When CdSn<sub>2</sub>S<sub>3</sub> (cadmium tin sulfide) (I4/mmm) is calculated with TM, the electronic density of states near the Fermi level (within about 0.4 eV) is 0.077 states/eV per atom.

We ran BEEF-vdW on Ni4InSn6 (I-42m) and found that its electronic density of states near the Fermi level (within about 0.4 eV) is 0.519 states/eV per atom.

We ran r2SCAN on O-site As (AsO) in a sheet of OsTlOCl<sub>4</sub> (1 in 4) and found that its electronic density of states near the Fermi level (within about 0.4 eV) is 0.447 states/eV per atom.

We ran HSE06 on a neutral Cr vacancy in CrAu5 (Cmmm) (24-atom cell) and found that its electronic density of states near the Fermi level (within about 0.4 eV) is 0.259 states/eV per atom, its spin polarisation in the vicinity of the Fermi level is -6.55 %, its net μ<sub>spin</sub> per cell is 4.707 Bohr magnetons and its maximum site-projected spin moment is 4.080 Bohr magnetons.

When neutral interstitial Mg (Mg<sub>i</sub>) in Mg-Sc compound Mg<sub>7</sub>Sc (Fm-3m) (64-atom cell) is calculated with LAK, the electronic density of states near the Fermi level (within about 0.4 eV) is 0.623 states/eV per atom.

We ran r²SCAN+SOC on Ti2NAs (R3m) and found that its electronic density of states near the Fermi level (within about 0.4 eV) is 0.260 states/eV per atom.

When La<sub>2</sub>Ti<sub>13</sub>Se<sub>12</sub> (lanthanum titanium selenide) (P1) (close pair) is calculated with PBEsol (remark: doubtful: the cells may differ in a second way, such as a distortion that only some of them made, so their differences needn't come from the stated change), the electronic density of states near the Fermi level (within about 0.4 eV) is 0.797 states/eV per atom.

When Ga-site Ge (GeGa) in La-Y-Ga compound LaY<sub>2</sub>Ga<sub>6</sub> (P-31m) (1 in 18) is calculated with r²SCAN+SOC, the electronic density of states near the Fermi level (within about 0.4 eV) is 0.374 states/eV per atom.

When HfGe (hafnium germanide) (Fm-3m) is calculated with optB86b-vdW, the electronic density of states near the Fermi level (within about 0.4 eV) is 0.268 states/eV per atom.

We ran PBEsol on Hf-site Sc (ScHf) in Hf<sub>2</sub>Pt<sub>9</sub>Sb (hafnium platinum antimonide) (P4/mmm) (1 in 4) and found that its electronic density of states near the Fermi level (within about 0.4 eV) is 0.382 states/eV per atom.

We ran PBEsol on V_Au^{×} in rhombohedral Mn2AuN (No. 166) (supercell of 28 atoms) and found that its electronic density of states near the Fermi level (within about 0.4 eV) is 0.630 states/eV per atom, its spin polarisation in the vicinity of the Fermi level is -36.27 %, its net μ<sub>spin</sub> per cell is 32.09 Bohr magnetons and its maximum site-projected spin moment is 2.192 Bohr magnetons.

When As-site Ge (GeAs) in NaCl-type indium arsenide (1 in 16) is calculated with OFR2, the electronic density of states near the Fermi level (within about 0.4 eV) is 0.541 states/eV per atom.

When a neutral Co-on-Ge antisite defect (CoGe) in dicobalt germanide (Co<sub>2</sub>Ge) (P4/nmm) (24-atom cell) is calculated with r2SCAN, the electronic density of states near the Fermi level (within about 0.4 eV) is 0.810 states/eV per atom, the spin polarisation in the vicinity of the Fermi level is -57.91 %, the net μ<sub>spin</sub> per cell is 21.23 Bohr magnetons and the maximum site-projected spin moment is 1.902 Bohr magnetons.

We ran HSE06 on Si-site Bi (BiSi) in Hf<sub>3</sub>Si<sub>2</sub> (hafnium silicide) (P4/mbm) (1 in 12) and found that its electronic density of states near the Fermi level (within about 0.4 eV) is 0.469 states/eV per atom.

When Sn-site Mn (MnSn) in A15 Mo<sub>3</sub>Sn (1 in 8) is calculated with r2SCAN, the electronic density of states near the Fermi level (within about 0.4 eV) is 0.544 states/eV per atom, the spin polarisation in the vicinity of the Fermi level is -1.22 %, the net μ<sub>spin</sub> per cell is 3.469 Bohr magnetons and the maximum site-projected spin moment is 3.548 Bohr magnetons.

When 1T-TaS2 (P-3m1) is calculated with TM, the electronic density of states near the Fermi level (within about 0.4 eV) is 0.468 states/eV per atom.

When the Sr-Ca-Y-Pt compound SrCa<sub>2</sub>YPt (P2/m) is calculated with LDA, the electronic density of states near the Fermi level (within about 0.4 eV) is 0.781 states/eV per atom.

We ran MS0 on a neutral Mo-on-Ta antisite defect (MoTa) in a sheet of TaMoSe<sub>4</sub> (tantalum molybdenum selenide) (36-atom cell) and found that its electronic density of states near the Fermi level (within about 0.4 eV) is 0.445 states/eV per atom.

When Ni substituting for Si (4-fold site) in Ca2MgPt4Si3 (P-4m2) (1 in 12) is calculated with PBEsol, the electronic density of states near the Fermi level (within about 0.4 eV) is 0.530 states/eV per atom.

We ran BEEF-vdW on neutral interstitial H (H<sub>i</sub>) in Ag-Zn compound Ag<sub>2</sub>Zn<sub>7</sub> (P-31m) (27-atom cell) and found that its electronic density of states near the Fermi level (within about 0.4 eV) is 0.280 states/eV per atom.

When a neutral La vacancy (VLa) (14-fold site) in La-Pd-Au compound La<sub>5</sub>Pd<sub>2</sub>Au (I4/mcm) (32-atom cell) is calculated with r2SCAN, the electronic density of states near the Fermi level (within about 0.4 eV) is 1.112 states/eV per atom.

We ran LDA on S substituting for O in Hf3ZrO (Pm-3m) (1 in 8) and found that its electronic density of states near the Fermi level (within about 0.4 eV) is 0.786 states/eV per atom.

When a neutral Ti-on-Hf antisite defect (TiHf) (next to 3 S and 3 Se) in Hf<sub>2</sub>Ti<sub>2</sub>SSe<sub>7</sub> (P3m1) (36-atom cell) is calculated with rVV10, the electronic density of states near the Fermi level (within about 0.4 eV) is 0.351 states/eV per atom.

When a neutral C-on-Si antisite defect (CSi) (4-fold site) in GeSi<sub>4</sub>C<sub>4</sub>Sn (Cm) (30-atom cell) is calculated with LDA (remark: doubtful: the cells may differ in a second way, such as a distortion that only some of them made, so their differences needn't come from the stated change), the electronic density of states near the Fermi level (within about 0.4 eV) is 0.102 states/eV per atom.

When the Ca-Ru-Cu-Zn compound Ca<sub>2</sub>RuCuZn<sub>6</sub> (C2/m) is calculated with AM05, the electronic density of states near the Fermi level (within about 0.4 eV) is 0.435 states/eV per atom.

When B-site Te (TeB) in Ta<sub>3</sub>B<sub>2</sub> (tantalum boride) (P4/mbm) (1 in 12) is calculated with vdW-DF3-opt1, the electronic density of states near the Fermi level (within about 0.4 eV) is 0.274 states/eV per atom.

We ran HSE12s on Al-site Cd (CdAl) (4-fold site) in Ba<sub>7</sub>Al<sub>4</sub>Ge<sub>9</sub> (barium aluminum germanide) (Fmm2) (1 in 8) and found that its electronic density of states near the Fermi level (within about 0.4 eV) is 0.271 states/eV per atom.

When the Mg-Co compound MgCo (Fd-3m) is calculated with r2SCAN, the electronic density of states near the Fermi level (within about 0.4 eV) is 0.809 states/eV per atom, the spin polarisation in the vicinity of the Fermi level is -56.79 % and the maximum site-projected spin moment is 1.979 Bohr magnetons.

When Nb-site Hf (Hf<sub>Nb</sub>) in VNb<sub>2</sub>TaC<sub>4</sub> (vanadium niobium tantalum carbide) (P4/mmm) (1 in 8) is calculated with r²SCAN+SOC (remark: doubtful: the cells may differ in a second way, such as a distortion that only some of them made, so their differences needn't come from the stated change), the electronic density of states near the Fermi level (within about 0.4 eV) is 0.422 states/eV per atom.

We ran PBEsol on Ba-site Cs (CsBa) (12-fold site) in Ba-Sr-In compound Ba<sub>2</sub>SrIn (P4mm) (1 in 16) and found that its electronic density of states near the Fermi level (within about 0.4 eV) is 1.171 states/eV per atom.

We ran PBEsol on a neutral In-on-P antisite defect (InP) (site 2 of 2) in In<sub>2</sub>PSb (P-3m1) (36-atom cell) and found that its electronic density of states near the Fermi level (within about 0.4 eV) is 0.447 states/eV per atom.

We ran HSE06 on P-site Se (SeP) (4-fold site) in BaYMn<sub>4</sub>P<sub>4</sub> (barium yttrium manganese phosphide) (P4/mmm) (1 in 16) and found that its electronic density of states near the Fermi level (within about 0.4 eV) is 0.354 states/eV per atom, its spin polarisation in the vicinity of the Fermi level is -27.04 %, its net μ<sub>spin</sub> per cell is 58.85 Bohr magnetons and its maximum site-projected spin moment is 3.694 Bohr magnetons.